Computed values

Q: What does r²SCAN on r²SCAN+rVV10 geometries give for an Al atom (bonded to 3 C, and to F of the surface) of intact adsorbed AlEt3 on β-Si3N4(0001) with 6.0 F and 6.0 NH per nm² (coverage 0.67 per nm²) (remark: at best metastable, as a reacted form is lower)?
A: The ground-state q<sub>Bader</sub>(Al) is 2.28 e, the Bader atomic charge q(Al) in the core-hole final state, hole charge counted is 2.32 e and the Bader electron gain ΔN of the adsorbate in response to core ionization (overestimates the transferred charge) is 0.09.